compound & case & functional & remark & result \\
\hline
atomic Co adsorbed on Co/Si-terminated CoSi(100) precovered with 13.7 Si per nm² & 1.17 nm² cell & r2SCAN+rVV10//rev-vdW-DF2 & the same calculation in rev-vdW-DF2 missed its lab check on clean surfaces; the energy of spin polarization is rev-vdW-DF2's; the slab's lower magnetic state isn't used & adsorption energy difference from the bare surface (positive if weaker) -1.63 eV \\
In-Ga-Zn oxide (amorphous, 3:1:1 metal atomic ratio) & In atom (bonded to 5 O; 3.00 Å from the defect) at interstitial H (charge -1; as a hydroxyl; nearest metals In at 2.7 Å, In at 2.7 Å, In at 2.9 Å, In at 3.0 Å and Ga at 3.0 Å) & DFT-r2SCAN & such values missed their lab check, which had only other elements; a learned potential made the glass; metals trap two of the electrons, and in HSE06 such forms are almost never as stable as charge +1 & ¹¹⁵In C_Q 164 MHz; EFG tensor asymmetry 0.75 \\
fcc Au & vacancy-mediated vanadium diffusion on the gold sublattice, path: the lowest for long-range travel & DFT-r2SCAN & a doubtful electronic state; the same calculation in PBEsol missed its lab check & migration volume (positive if pressure raises the barrier) 3.8 Å³; lowest slope of migration energy vs. tensile biaxial strain in the (111) plane among hop orientations -23 meV/%; strain derivative of the migration barrier for biaxial strain in the (111) plane (tensile positive), maximum over orientations -17 meV/%; minimum strain derivative of the migration barrier over orientations, uniaxial stress along [100] (tensile strain positive) -59 meV/%; largest (most positive) strain coefficient of the migration energy among orientations, under uniaxial tension along [100] 26 meV/% \\
a-HfO2 (6.7 OH/nm²) & reaction O-H* + Hf(MeCp)2Me(OMe) → O-Hf(MeCp)2Me* + MeOH (Hf(MeCp)2Me(OMe) = methoxo(methyl)bis(methylcyclopentadienyl)hafnium) at a full inhibitor layer of bis(dimethylamino)dimethylsilane (bound by SiMe2(NMe2)2 + H* → SiC4H12N* + C2H7N; 1.7 per nm²), less one molecule per cell,, 1.19 nm² cell, gas at 10 Pa & transition-state theory on optB88-vdW//r2SCAN+rVV10 & not checked against measurements; one patch of a glass that a learned potential made; with estimated vibrations & Arrhenius activation energy E_a with the adsorbed state as initial state, T = 250 °C 1.08 eV; log k (base 10, k in s⁻¹) for the surface reaction from the adsorbed state at 250 °C -0.6; log10 of the reactive sticking coefficient at 250 °C -4.0 \\